Mobile electrons in Sr2LiGe3 [Fmmm] was studied in r2SCAN with spin–orbit coupling (remark: The undoped crystal's own electrons and holes change the coefficient by 10 μV/K or more up to 10²¹ per cm³ at 300 K, up to 10²¹ at 600 K and up to 10²¹ at 900 K, and the second set's often at heavier doping and lower temperature too. Those values hang on the overlap, and on giving electrons and holes the same relaxation time. r2SCAN can close a real gap. HSE06 gives these bands no gap), where its 300 K Seebeck coefficient when doped to 1e+18 carriers per cubic centimeter equals -7 μV/K, its 300 K Seebeck coefficient when doped to 1e+19 carriers per cubic centimeter equals -8 μV/K, its 300 K Seebeck coefficient when doped to 1e+20 carriers per cubic centimeter equals -9 μV/K and its 300 K Seebeck coefficient when doped to 1e+21 carriers per cubic centimeter equals -26 μV/K.
Mobile electrons in Au2BaGeSeS3 [P1] was studied in HSE06 with spin–orbit coupling, where its 300 K Seebeck coefficient when doped to 1e+18 carriers per cubic centimeter equals -366 μV/K, its 300 K Seebeck coefficient when doped to 1e+19 carriers per cubic centimeter equals -186 μV/K, its 300 K Seebeck coefficient when doped to 1e+20 carriers per cubic centimeter equals -79 μV/K and its 300 K Seebeck coefficient when doped to 1e+21 carriers per cubic centimeter equals -29 μV/K.
Free holes in silver ditungstate [P-1] was studied in r2SCAN with spin–orbit coupling, where its 300 K Seebeck coefficient when doped to 1e+18 carriers per cubic centimeter equals 672 μV/K, its 300 K Seebeck coefficient when doped to 1e+19 carriers per cubic centimeter equals 474 μV/K, its 300 K Seebeck coefficient when doped to 1e+20 carriers per cubic centimeter equals 278 μV/K and its 300 K Seebeck coefficient when doped to 1e+21 carriers per cubic centimeter equals 96 μV/K.
Free holes in SnMgBi2O6 [R3] was studied in r2SCAN with spin–orbit coupling, where its 300 K Seebeck coefficient when doped to 1e+18 carriers per cubic centimeter equals 735 μV/K, its 300 K Seebeck coefficient when doped to 1e+19 carriers per cubic centimeter equals 537 μV/K, its 300 K Seebeck coefficient when doped to 1e+20 carriers per cubic centimeter equals 340 μV/K and its 300 K Seebeck coefficient when doped to 1e+21 carriers per cubic centimeter equals 155 μV/K.